Simulation summary

Task: estimate the r2SCAN+rVV10 result for MoO2Cl2 adsorbed on a full inhibitor layer of acetic acid (bound by AcOH → C2H3O2* + ½ H2; 7.6 per nm²), less one molecule per cell, on clean Ru(0001) (1.57 nm² cell) (remark: the adsorbed precursor is ionized, so this holds only at about one per cell).
Answer: shortest distance from the molecule's Mo to an inhibitor's H 3.15 Å, height of the precursor's Mo above the undisturbed layer's top heavy atom 2.6 Å and net Bader charge of the adsorbed molecule -0.45 e